Calculated properties

We ran HISS on an O-vacancy defect with 2 added F near the interface of amorphous SiO$_2$ on amorphous InGaZnO$_4$, model 2 (in the amorphous SiO$_2$, 1.7 Å away from interface 1) (remark: one site in one model; includes a wider rearrangement of the stack; not checked against measurements) and found that its −ΔE for the capture of 2 free F atoms, E$_F$ at the VBM of a-InGaZnO$_4$ is 6.30 eV and its energy required to remove 2 F as free atoms, with E$_F$ at the mid-gap of amorphous InGaZnO$_4$ is 9.85 eV. When TiSi in Pnma is calculated with r2SCAN + defect scattering theory (remark: not checked against measurements; this defect holds the excess only above a site fraction of about 2e-07 at 400 °C; only the initial slope, as a whole at.% may add far less), the off-stoichiometry residual resistivity coefficient per at.% Si excess, for Si atoms occupying Ti sites at low defect concentration is 76.6 μΩ·cm. When an O atom (bonded to 1 In and 3 Zn; 3.44 Å from the defect) at an O vacancy holding one H (charge -1; as H on metal; the missing O was bonded to 4 Zn; nearest metals Zn at 1.1 Å, Zn at 1.6 Å, Zn at 2.2 Å, Zn at 3.2 Å and Zn at 3.3 Å) in non-crystalline In–Ga–Zn oxide with [In]:[Ga]:[Zn] = 1:1:4 is calculated with r2SCAN (remark: such values missed their lab check; a learned potential made the glass; metals trap two of the electrons, and in HSE06 such forms are almost never as stable as charge +1; includes a lasting rearrangement of the glass), the ¹⁷O quadrupole coupling constant (C_Q) is 2.64 MHz and the asymmetry η$_Q$ of the quadrupole coupling tensor is 0.47. We ran ωB97M-V/SMD//B3LYP-D4 on the aqueous-phase reaction H$_2$O$_2$ + SiF$_3$(N(SiH$_3$)$_2$) → SiF$_3$(OOH) + SiH$_3$(NHSiH$_3$) (1 M undissociated species in pure water, implicit solvent only) (remark: checked against only a few measurements) and found that its free energy of reaction ΔG$_r$ (T = 25 °C) is 2.9 kJ mol⁻¹ and its ΔE$_{elec}$ of reaction is 9.8 kJ mol⁻¹. We ran r2SCAN+rVV10 on SiMe3(NMe2) adsorbed on amorphous Al2O3 with 7.2 OH per nm² (coverage 0.90 per nm², intact) (remark: one small patch, and a learned potential made the glass; the surface is metastable, as it has a lower form) and found that its deformation energy of the surface is 0.97 eV, its E(adsorbate in adsorbed geometry) − E(relaxed free adsorbate) is 0.37 eV, its adsorbate-slab interaction energy, excluding deformation energies is -2.51 eV and its nonlocal dispersion contribution to the adsorption energy is -0.52 eV. When Cl substituting for Al at the metastable form of the coincidence interface of Al3Sc(111) with N-terminated wurtzite AlN(000-1) (one solute atom per 1.16 nm², matched at 4:13 surface cells, rotated by 13.9°, AlN strained by 3.2% and 3.2%) is calculated with r2SCAN (remark: not checked against measurements; an idealized interface, with no sites tried inside the AlN; the clean interface may be only metastable; the fracture surfaces are metastable; the conductor would break within itself first), the free surface segregation energy, bulk Al$_3$Sc substitutional site → Al$_3$Sc fracture surface (negative when surface-bound) is -4.82 eV. When gaseous In(CF3) (name: (trifluoromethyl)indium) is calculated with ωB97M-V without VV10//ωB97X-D3(BJ), the dipole moment is 3.73 D. When the reaction O-H* + MoF6 → O-MoF5* + HF on amorphous Ta2O5 with 4.7 OH per nm² (1.27 nm² cell) is calculated with rev-vdW-DF2//r2SCAN+rVV10 (remark: r2SCAN+rVV10 missed its lab check on barriers; a lower path may exist; a proton moves first, over the path's highest saddle; includes a surface proton's move; one patch of a glass that a learned potential made; other bonds change too; the slab has a lower form), the E$_a$ from the adsorbed state is 0.05 eV. We ran r2SCAN+rVV10 on a free-standing (-111) film of 8 cation layers cut from monoclinic (P21/c) ZrO2 (with 4 × (O replaced by 2 F) on each face per 44 Å² cell) (remark: the same calculation in HSE06 missed its lab check; the k-mesh can miss a band edge) and found that its bulk-referenced ionization potential (average of the two surfaces) is 9.53 eV. When the reaction Ru(tmm)(CO)3 → Ru(tmm)(CO)2* + CO (Ru(tmm)(CO)3 = tricarbonyl(trimethylenemethane)ruthenium) at a full inhibitor layer of (dimethylamino)trimethylsilane (bound by SiMe3(NMe2) + H* → SiC3H9* + C2H7N; 2.5 per nm²), less one molecule per cell, on OH-terminated amorphous HfO$_2$ (6.7 OH nm⁻²) (supercell area 1.19 nm², p$_{gas}$ = 10 Pa) is calculated with transition-state theory on optB88-vdW//r2SCAN+rVV10 (remark: not checked against measurements; an unconfirmed saddle; one patch of a glass that a learned potential made; the top may be a constrained point on the way into the layer; with estimated vibrations), the E$_a$(from adsorbed state, 250 °C) in the Arrhenius rate law is 1.89 eV, the decadic logarithm of the rate coefficient in s⁻¹ for reaction out of the adsorbed state at 250 °C is -5.0, the log10 k$_r$ (reverse reaction, k$_r$ in s⁻¹) at 250 °C is 6.8 and the log10 of the reactive sticking probability at 250 °C is -14.4. We ran PBEsol on rescaled r2SCAN geometries on a free-standing 1.11 nm thick (111) film of Ir in Fm-3m (5 atomic layers, with 7.8 F atoms/nm² adsorbed in an ordered layer on the top face, 300 K, current along [10-1]) (remark: not checked against measurements) and found that its ballistic conductance per unit width at E − E$_F$ = -0.2 eV is 21.3 G₀/nm, its ballistic conductance per unit width at E − E$_F$ = -0.1 eV is 22.6 G₀/nm, its ballistic conductance per unit width at E − E$_F$ = +0.1 eV is 20.0 G₀/nm and its ballistic conductance per unit width at E − E$_F$ = +0.2 eV is 20.3 G₀/nm. We ran HSE06 on interstitial He in Si-I (lowest-energy structure on the migration pathway) (remark: the same calculation in r2SCAN missed its lab check) and found that its diagonal component of the isotropic elastic dipole tensor, P$_{11}$ = P$_{22}$ = P$_{33}$ (charge state 0, positive for lattice expansion) is 2.5 eV.